Calculated properties

Cs3H2F (space group Immm); LDA; strong-absorption onset (α = 10 μm⁻¹) 3.174 eV; reflectivity R(λ = 589 nm) 9.913 %; 589 nm refractive index 1.919; absorption index k at 589 nm 0.000; 193 nm refractive index 1.545; absorption index k at 193 nm 0.670
Pb2Cd2Se3Te (space group P3m1), with the lattice vectors of Cd2Hg2Se3Te; r²SCAN; strong-absorption onset (α = 10 μm⁻¹) 1.903 eV; reflectivity R(λ = 589 nm) 29.84 %; 589 nm refractive index 3.216; absorption index k at 589 nm 0.750; 193 nm refractive index 1.633; absorption index k at 193 nm 2.159
CrNa3H6 (space group C2/m), (001)-plane biaxial strain: -1%; GGA-PBEsol; strong-absorption onset (α = 10 μm⁻¹) 3.303 eV; reflectivity R(λ = 589 nm) 12.57 %; 589 nm refractive index 2.098; absorption index k at 589 nm 0.000; 193 nm refractive index 1.732; absorption index k at 193 nm 1.388
TlLi2Cl5 (space group I4mm); HSE; strong-absorption onset (α = 10 μm⁻¹) 4.350 eV; reflectivity R(λ = 589 nm) 4.709 %; 589 nm refractive index 1.554; absorption index k at 589 nm 0.000; 193 nm refractive index 1.610; absorption index k at 193 nm 0.395